Simulation summary

formula & symmetry & system & functional & result \\
\hline
ordered Ge0.125Si0.875 & P-43m & ε_[111] = -1.2%, uniaxial & GGA-PBEsol & atomic volume 20.2 Å^3/atom \\
NiAu5 & Cmmm & - & AM05 & atomic volume 16.1 Å^3/atom \\
CdIr2Sn2 & P-3m1 & - & HISS & theoretical VBM–CBM gap 0.00 eV \\
Ba4TeO3 & Pm-3m & - & r²SCAN & ΔH_f -2.08 eV per atom \\